Calculated properties

[LAK] A15 Zr3Au, r²SCAN geometry: ballistic conductance per area (across the (001) plane) = 0.479 ×10¹⁵ S/m², ballistic conductance per area (across the (110) plane) = 0.511 ×10¹⁵ S/m², ballistic conductance per area (across the (111) plane) = 0.526 ×10¹⁵ S/m²
[HSE06 hybrid DFT] Lu3Ru (space group Pnma, no. 62), r2SCAN-optimized geometry with lattice parameters c < a < b: ballistic conductance per area (across the (001) plane) = 0.168 ×10¹⁵ S/m², ballistic conductance per area (across the (100) plane) = 0.152 ×10¹⁵ S/m², ballistic conductance per area (across the (010) plane) = 0.242 ×10¹⁵ S/m², ballistic conductance per area (across the (110) plane) = 0.188 ×10¹⁵ S/m², ballistic conductance per area (across the (101) plane) = 0.164 ×10¹⁵ S/m², ballistic conductance per area (across the (011) plane) = 0.188 ×10¹⁵ S/m²
[r2SCAN meta-GGA] Ag5Pb2O6 (space group P-31m, no. 162), r²SCAN geometry: ballistic conductance per area (across the (0001) plane) = 0.124 ×10¹⁵ S/m², ballistic conductance per area (across the (10-10) plane) = 0.170 ×10¹⁵ S/m², ballistic conductance per area (across the (11-20) plane) = 0.169 ×10¹⁵ S/m², ballistic conductance per area (across the (10-11) plane) = 0.145 ×10¹⁵ S/m²
[DFT (PBEsol)] SrNi4Sn2 (space group I4/mcm), r2SCAN structure: ballistic conductance per area (across the (001) plane) = 0.589 ×10¹⁵ S/m², ballistic conductance per area (across the (100) plane) = 0.417 ×10¹⁵ S/m², ballistic conductance per area (across the (110) plane) = 0.412 ×10¹⁵ S/m², ballistic conductance per area (across the (101) plane) = 0.555 ×10¹⁵ S/m², ballistic conductance per area (across the (111) plane) = 0.513 ×10¹⁵ S/m²
[HSE06 hybrid DFT] Pt2CuAl (space group P4/mmm), r2SCAN structure: ballistic conductance per area (across the (001) plane) = 0.476 ×10¹⁵ S/m², ballistic conductance per area (across the (100) plane) = 0.356 ×10¹⁵ S/m², ballistic conductance per area (across the (110) plane) = 0.348 ×10¹⁵ S/m², ballistic conductance per area (across the (101) plane) = 0.441 ×10¹⁵ S/m², ballistic conductance per area (across the (111) plane) = 0.415 ×10¹⁵ S/m²
[r2SCAN meta-GGA] TiRuSi (space group Pnma, no. 62), after r2SCAN structural relaxation, unit cell with b < a < c: ballistic conductance per area (across the (001) plane) = 0.126 ×10¹⁵ S/m², ballistic conductance per area (across the (100) plane) = 0.102 ×10¹⁵ S/m², ballistic conductance per area (across the (010) plane) = 0.130 ×10¹⁵ S/m², ballistic conductance per area (across the (110) plane) = 0.122 ×10¹⁵ S/m², ballistic conductance per area (across the (101) plane) = 0.115 ×10¹⁵ S/m², ballistic conductance per area (across the (011) plane) = 0.135 ×10¹⁵ S/m²
[LAK] SrPd5 (space group P6/mmm) (remark: not checked against measurements): ballistic conductance per area (across the (0001) plane) = 0.805 ×10¹⁵ S/m², ballistic conductance per area (across the (10-10) plane) = 0.553 ×10¹⁵ S/m², ballistic conductance per area (across the (11-20) plane) = 0.562 ×10¹⁵ S/m², ballistic conductance per area (across the (10-11) plane) = 0.780 ×10¹⁵ S/m², ballistic conductance per area (mean over all planes) = 0.701 ×10¹⁵ S/m²
[r2SCAN meta-GGA] LuGe2 (space group Cmcm, no. 63), r2SCAN-optimized geometry with lattice parameters c < a < b: ballistic conductance per area (across the (001) plane) = 0.717 ×10¹⁵ S/m², ballistic conductance per area (across the (100) plane) = 0.611 ×10¹⁵ S/m², ballistic conductance per area (across the (010) plane) = 0.389 ×10¹⁵ S/m², ballistic conductance per area (across the (110) plane) = 0.604 ×10¹⁵ S/m², ballistic conductance per area (across the (101) plane) = 0.640 ×10¹⁵ S/m², ballistic conductance per area (across the (011) plane) = 0.706 ×10¹⁵ S/m²